Ru/Si-terminated CsCl-type RuSi(110) precovered with 7.2 Cl per nm², with SiHCl2 adsorbed, 0.97 nm² cell
functional: rev-vdW-DF2
remark: the layer rearranges into a higher form than its reference, and a lower one may exist; an adsorbed state may be short-lived
shortest bond from adsorbate Si to surface Ru: 2.40 Å
shortest bond from adsorbate H to surface Ru: 1.75 Å
longest Cl-Si bond length within the adsorbate: 2.08 Å
Si-H bond length within the adsorbate: 1.70 Å